First-principles data

Calculations on MoP2 in Cmc21 (shear strain of +4.5% between the [100] and [010] directions) with r²SCAN yield an average nearest-neighbour interatomic distance of 2.252 Å, a min. Mo–1NN distance of 2.449 Å and a first-shell Mo bond distance (max.) of 2.523 Å.